DFT results

When tetragonal U₃InRb₄O₁₂ [No. 139] is calculated with HSE06, the calculated band gap is 2.81 eV.
When monoclinic CaSeO₃ [No. 14] is calculated with r2SCAN+rVV10, the calculated band gap is 4.55 eV.
When triclinic C₁₄H₁₀N₂O [No. 2] is calculated with HSE06, the calculated band gap is 3.67 eV.
When monoclinic CuLaTe₂ [No. 14] is calculated with r2SCAN+rVV10, the calculated band gap is 0.18 eV.
When tetragonal Np₂BaRb₂S₇ [No. 139] is calculated with HSE06, the calculated band gap is 1.16 eV.
We ran HSE06 on rhombohedral PaIO₆ [No. 148] and found that its calculated band gap is 4.10 eV.
We ran HSE06 on monoclinic V₃Ca₂O₈ [No. 12] and found that its calculated band gap is 2.45 eV.
We ran HSE06 on tetragonal WK₂F₆ [No. 136] and found that its calculated band gap is 2.17 eV.
When orthorhombic Al₃Ir₂NiHfSc₂ [No. 38] is calculated with r2SCAN, the calculated band gap is 0.00 eV.
When tetragonal ordered Zr₃In₀.₇₅Ga₀.₂₅ [No. 123] is calculated with r2SCAN, the calculated band gap is 0.00 eV.
When BaSn3S6 [P21/m] is calculated with r2SCAN+rVV10, the calculated band gap is 0.76 eV.
When GdLuO3 [Pnma] is calculated with HSE06, the calculated band gap is 6.08 eV.
We ran HSE06 on monoclinic Sn₂Cs₂Se₂S [No. 12] and found that its calculated band gap is 0.86 eV.
When monoclinic CuLi₂F₅ [No. 15] is calculated with r2SCAN, the calculated band gap is 1.59 eV.
When tetragonal SnKRbBr₄ [No. 107] is calculated with HSE06, the calculated band gap is 1.48 eV.
When K2WO2F4 [C2/m] is calculated with HSE06, the calculated band gap is 4.19 eV.